First-principles data

Compound	Space group	Case	Functional	Remark	Result
MoTi$_{7}$CN$_{3}$	Cm	neutral Ti monovacancy (VTi) (site 6 of 7), 36 atoms/cell	r²SCAN	-	average nearest-neighbor outward relaxation at the defect site 0.010 Å; largest displacement of a host atom 0.201 Å
Au$_{5}$Y$_{4}$La	-	(110) thin film, film thickness ~10 Å	GGA-PBEsol	-	a 5.053 Å; length of lattice vector b 18.00 Å; mean nearest-neighbor separation 2.939 Å; geometric thickness (center to center of the outermost atoms) 7.802 Å
In$_{6}$N$_{3}$PAs$_{2}$	Cm	neutral P on the N site (PN) (site 1 of 3), 36 atoms/cell	r²SCAN	-	average nearest-neighbor outward relaxation at the defect site 0.287 Å; largest displacement of a host atom 0.357 Å
Al$_{8}$Ga$_{3}$La$_{3}$	Immm	Hg incorporated on the Ga sublattice (HgGa) (10-fold site), 1 of 9 replaced	HSE	-	ΔE$_{sub}$ 0.07 eV
GaKSe$_{2}$	C2/c	-	HSE	-	formation energy from the elements -1.07 eV atom⁻¹
Hg$_{2}$Rb$_{4}$O (010) surface	C2/m	t$_{film}$ = 8.5 Å	r²SCAN	doubtful: the cells may differ in a second way, such as a distortion that only some of them made, so their differences needn't come from the stated change	calculated E$_{g}$^dir 0.204 eV
InTlAs$_{2}$P$_{4}$Se$_{12}$	P1	-	HSE	-	mean In–neighbor distance (12 nearest neighbors) 3.678 Å
PtScMg	-	(001) thin film, roughly 8 angstroms thick, using the ordered phase's crystallographic axes, outermost scandium atoms replaced by titanium	HSE	-	electron work function 3.93 eV
BiTlLiCs	R3m	neutral Bi interstitial (Bi$_{\mathrm{i}}$), supercell size: 32 atoms, reference: pure elements	vdW-DF	doubtful: it includes the strain energy of another functional's geometry	defect formation energy 1.10 eV
AuYSi	P6$_{3}$/mmc	-	rev-vdW-DF2	-	DOS within ~0.4 eV of E$_{F}$ 0.444 states/eV per atom
Zn$_{2}$CdMg$_{3}$Se$_{6}$	Cm	-	r²SCAN	-	a 15.39 Å; length of lattice vector b 4.157 Å; lattice constant c 9.908 Å
MoWS$_{4}$	Cmm2	nanosheet, 2-layer	optB88-vdW	-	VBM depth below vacuum 5.61 eV
AlInCu$_{2}$O$_{4}$	Pmma	neutral In monovacancy (VIn), supercell size: 32 atoms, reference: pure elements	MACE-MPA-0 (machine-learned potential)	-	defect formation energy 4.55 eV
SrPt3P	C2/m	neutral Pt interstitial, 30-atom cell	SCAN+rVV10	-	DOS within ~0.4 eV of E$_{F}$ 0.293 states/eV per atom
ScRh3Si7	R-3c	Ga substituting for Si (9-fold site), 1 in 28	HSEsol	-	DOS within ~0.4 eV of E$_{F}$ 0.062 states/eV per atom
Zn$_{2}$Pd$_{8}$Se	P4/mmm	neutral Se monovacancy (VSe), 44 atoms/cell	BEEF-vdW	-	DOS within ~0.4 eV of E$_{F}$ 0.767 states/eV per atom
MnPt3O8	R-3m	-	rVV10	not the ground state	magnetic moment 0.25 μ_B/atom
CuNi5Se8	F-43m	Sn substituting for Ni (4-fold site), 20% Sn	HSE12s	-	DOS within ~0.4 eV of E$_{F}$ 0.469 states/eV per atom
V4GaGeC2	P-6m2	-	r2SCAN+D3(BJ)	-	V/N 11.6 A^3/atom
Nb$_{2}$HfSi$_{2}$ (100) surface	P4/mbm	t$_{film}$ = 3.4 Å	vdW-DF-C09	doubtful: it includes the strain energy of another functional's geometry	surface energy γ 3.12 J m⁻²
Co$_{5}$Fe (10$\bar{1}$0) surface	P$\bar{3}$m1	t$_{film}$ = 6.8 Å	HSE12s	doubtful: it includes the strain energy of another functional's geometry	surface energy γ 3.31 J m⁻²
Mn3Ni	P63/mmc	(0001) surface, 7.8 Å film	GGA-PBEsol	-	DOS within ~0.2 eV of E$_{F}$ 0.932 states/eV per atom
Ru$_{3}$V (111) surface	Pm$\bar{3}$m	t$_{film}$ = 13.0 Å	vdW-DF-cx	-	DOS within ~0.2 eV of E$_{F}$ 1.100 states/eV per atom
Y4N2STe2	C2/m	(010) surface, 7.9 Å film	vdW-DF-cx	-	calculated E$_{g}$^dir 1.366 eV